Computed values

AgNb2Pt9 (P4/mmm) was studied in r²SCAN, where its unscreened intraband plasma energy equals 3.04 eV, its lowest unscreened intraband plasma energy over electric-field directions equals 2.77 eV, its solar absorptance αs (opaque) equals 37 %, its visible light transmittance of a 10 nm film equals 10 %, its spectral extent of optical hyperbolicity equals 0.00 eV and its avg. Im ε_inter for λ from 800 to 2500 nm equals 44.
Within r2SCAN shifted to the HSE06 gap, Ba2LaV3O11 (P21/c) is found to have a static refractive index n(0) of 1.96, an electronic dielectric constant of 3.83, a 589 nm refractive index of 2.00, a birefringence Δn at long wavelengths of 0.060, a refractive-index anisotropy at 589 nm of 0.065 and an Abbe number Vd of 30.